* AlMgSi (P4/nmm): r²SCAN volume 17.8 Å³ per atom
* Fe2KS6 (Fd-3m), under 2 GPa: MACE-MPA-0 (machine-learned potential) (remark: not the ground state) volume 19.4 Å³ per atom